1T-HfSe2 [P-3m1] by r2SCAN+rVV10 -> lowest zone-centre optic mode frequency (negative when imaginary) 105.6 cm-1